{"formula": "B interstitial solute at the Sigma 3 (111) symmetric tilt grain boundary with [1-10] tilt axis in CsCl-type NiAl", "case": "one segregated atom for every 0.57 nm² of boundary", "xc": "DFT-r2SCAN", "remark": "not checked against measurements", "E_seg,min (bulk interstitial reference in NiAl, negative = bound) [eV]": -1.51}
{"formula": "interstitial F at the coincidence interface of NiAl(110) with bcc Ta(110)", "case": "one solute atom per 0.70 nm², matched at 2:3 surface cells, rotated by 0°, Ta strained by 0.1% and 0.1%", "xc": "DFT-PBEsol", "remark": "not checked against measurements; an idealized interface, with no sites tried inside the Ta", "E_seg,min (bulk interstitial reference in NiAl, negative = bound) [eV]": -2.43}
{"formula": "interstitial N at the metastable form of the coincidence interface of NiAl(110) with N-terminated wurtzite AlN(000-1)", "case": "one impurity atom per 0.93 nm², near-coincidence match of 8:11 surface cells, in-plane rotation 12.4°, misfit accommodated by straining AlN 3.7% and -2.7%", "xc": "DFT-PBEsol", "remark": "not checked against measurements; an idealized interface, with no sites tried inside the AlN; the clean interface may be only metastable", "E_seg,min (bulk interstitial reference in NiAl, negative = bound) [eV]": -1.51}
{"formula": "interstitial H at the coincidence interface of NiAl(110) with Ru(0001)", "case": "one solute atom per 0.93 nm², matched at 8:15 surface cells, rotated by 30°, Ru strained by -0.2% and -2.2%", "xc": "DFT-PBEsol", "remark": "not checked against measurements; an idealized interface, with no sites tried inside the Ru", "E_seg,min (bulk interstitial reference in NiAl, negative = bound) [eV]": -0.62}
{"formula": "interstitial C at the coincidence interface of NiAl(110) with two sheets of graphene", "case": "one solute in every 1.04 nm², 9:20 surface cells coincident, 30° twist, graphene lattice strained by 0.8% and -1.2%", "xc": "RPBE+D4", "remark": "not checked against measurements; an idealized interface, with no sites tried inside the graphene", "E_seg,min (bulk interstitial reference in NiAl, negative = bound) [eV]": -1.92}